crystal, symmetry, case, experiment, functional, remark, result
ZrP2O6F2, P-3m1, "scheme: MBD-FI, parts: layers", -, HSE06+MBD-FI (on r2SCAN+D4's structures), -, exfoliation energy at the HSE06+MBD-FI level 10.6 meV Å⁻²
Ti4BN2(130) surface, Cmcm, -, -, r²SCAN, -, "E_ad (intact H2, r2SCAN) -0.31 eV"
PbMoO2 (lead molybdenum oxide), C2/m, -, -, r²SCAN, -, mass density 8.75 g/cc; E_coh 4.86 eV/atom
Ba2CdAs2 (barium cadmium arsenide), Cmc2_1, -, -, r²SCAN, -, enthalpy of formation -1.16 eV/atom
Sr2CuO4 (strontium copper oxide), I4/mmm, -, -, r²SCAN, -, bulk elastic modulus 121 GPa
YVO3 (yttrium vanadium oxide), Pnma, -, -, "r2SCAN+rVV10, with faces that a learned potential relaxed and DFT didn't", -, formation energy of a 5 nm nanoparticle from MLIP-relaxed slabs (no DFT relaxation) -3.208 eV/atom
Bi4O7 (bismuth oxide), P-1, -, -, HSE06+D3, -, total magnetic moment per atom 0.00 μB/atom
Nb48NiSi15 (niobium nickel silicide), P1, "(010) slab, non-spin-polarized", -, r²SCAN, -, surface formation energy 2.55 J m⁻²
Pd5Se4 (palladium selenide), I4/m, -, -, r²SCAN, -, mean atomic volume 18.6 A^3/atom
intermetallic Zr6NiGa2, P-62m, -, -, r2SCAN+rVV10, -, elongation of the equilibrium crystal shape 1; particle flatness (Wulff model) 1.02; percentage of total facet area from the dominant form in the equilibrium morphology 40 %; mean surface energy of the equilibrium morphology 1.98 J m⁻²; 5 nm particle formation energy -0.146 eV/atom; particle sphericity from the Wulff construction 0.96
Bi3O2Se3, I4/mmm, -, -, r2SCAN+rVV10, -, total magnetic moment per atom 0.00 μB/atom
Al2Ge2O7, C2/c, point defect Na_i, -, "r2SCAN, against HSE06's band edges", -, E_C − E_D 0.86 eV; ionisation energy of the defect's deepest level with respect to the closer band edge 0.86 eV
ZrVC2, R-3m, -, -, r²SCAN, -, mean atomic volume 10.9 A^3/atom
LaTb18Os35Si36 (lanthanum terbium osmium silicide), C2, -, -, r²SCAN, -, mean atomic volume 16.9 A^3/atom
Sc5TaN6, C2/m, -, -, GGA-PBEsol, -, total magnetic moment per atom 0.00 μB/atom
AgSn7Ge16O48(021) surface, C2, -, -, r²SCAN, -, surface formation energy 0.90 J m⁻²
Co7NiSi16 (cobalt nickel silicide), Fm-3m, point defect N_i, -, r²SCAN, -, binding energy E_b of one inserted N atom -1.48 eV; effective volume of one added nitrogen atom 10.5 Å³; N-induced change in net cell magnetic moment (one atom added) 0.00 Bohr magnetons
Rh3Te2 (rhodium telluride), Cmcm, -, -, r²SCAN, -, mass density 10.39 g/cc; energy relative to competing phases 36 meV/atom; E_coh 4.45 eV/atom; density of states at the Fermi level 0.62 per eV per atom
BiNbO4, Pnna, -, BiNbO4 (phase not stated): density 7.297 g/cm³ (from XRD lattice parameters), r²SCAN, -, mass density 7.23 g/cc; energy relative to competing phases -37 meV/atom; E_coh 5.63 eV/atom
huntite-type erbium iron borate, R32, -, -, r2SCAN+U, 4f levels left out, theoretical smallest valence-to-conduction band separation at the same k-point 2.71 eV
intermetallic Y6Ni2Hg, Immm, -, -, r²SCAN, -, enthalpy of formation -0.33 eV/atom
Ag2CuAsO4, P1, -, -, r²SCAN, -, r2SCAN high-frequency relative permittivity 6.28
Nd4Ti3SnO14 (neodymium titanium tin oxide), R-3m, -, -, r²SCAN, -, mass density 6.28 g/cc; energy relative to competing phases 38 meV/atom
Hf5BN4, I4/m, compare: mixture, -, GGA-PBEsol, -, PBEsol equilibrium volume 11.82 A^3/atom; formation energy calculated with the PBEsol functional -1.678 eV/atom